Formula	Symmetry	Theory	Remark	Result	observed
Cs2NiF6	Fm-3m	r2SCAN+U	-	ΔHf -2.42 eV atom⁻¹	-
SiO2 of TON topology incorporating 12 CH2 bridging units	-	PBE perturbation theory for the electronic part and Born charges, with r2SCAN-D4 force constants	-	static relative permittivity 3.83	-
cotunnite-type strontium dichloride	-	r2SCAN+rVV10	-	ρ 3.47 g/cc; energy above the convex hull of competing phases -278 meV atom⁻¹; cohesive energy 4.45 eV atom⁻¹	SrCl2 (Fm-3m): cohesive energy 4.23 eV per atom (heats of formation); SrCl2 (cubic, Fm-3m): density 3.05 g/cm³
niobium-doped MoSe2 with a dopant concentration of 10^19.6 cm⁻³, annealed at 425 °C after growth at 900 °C, an anion share of 0.3 and a hydrogen partial pressure of 10^−3.5 bar	-	r2SCAN	in holes, at the solubility limit	log10 doping limit (cm⁻³) 20.85	-
CaGa2O4	Cmcm	r²SCAN	-	ρ 5.58 g/cc; energy above the convex hull of competing phases 53 meV atom⁻¹; cohesive energy 5.14 eV atom⁻¹	-
GaP containing 1×10¹⁷ Zn atoms/cm³ and strained by +0.19%	-	effective-mass theory with HSE06 parameters and dopant level	-	BE 55.6 meV; rms radius r_rms 2.17 nm	-
TcLi3O5	Pc	r2SCAN+rVV10	-	ΔHf -1.89 eV atom⁻¹	-
La2ThSi2	P4/mbm	r2SCAN+rVV10	-	ρ 6.95 g/cc; energy above the convex hull of competing phases 60 meV atom⁻¹; cohesive energy 5.54 eV atom⁻¹; total DOS at the Fermi energy 0.89 per eV per atom	-
NbO2Br	Pmn21	r2SCAN+rVV10	-	magnetic moment per atom 0.00 μB per atom	-
MoTe2: monolayer MoTe2 with 3 Mo added, structure 09208c	-	PBEsol	-	energy relative to the starting structure 0.86 eV	-
Si: silicon with 1 B and 3 N added, and 3 Si removed, structure fef710	-	PBEsol	-	energy relative to the starting structure 0.85 eV	-
CuGaO2 with Mg impurities at 10^20.2 cm⁻³, obtained under growth conditions of T = 1100 °C, anion share 0.6 and Cu share 1	-	r2SCAN	-	log₁₀ of the valence-band hole concentration in cm⁻³ 20.18; decimal logarithm of the compensation charge density in cm⁻³ 15.64; supersaturation in energy terms -0.756 eV	-